First-principles data

According to DFT-PBEsol, one adsorbed Rh atom at an A-type step (square microfacet) of Rh(111) with an alternating Rh–Mg step edge (remark: the same calculation in r2SCAN+rVV10 missed its lab check on metal adatoms; the added element's arrangement is assumed; one such structure, met by chance) has an adsorption energy vs. the gas-phase atom in the incorporated or restructured geometry of -6.927 eV.